DFT results

VS (Pnma), no spin / r²SCAN+D4 / computed band gap: 0.0 eV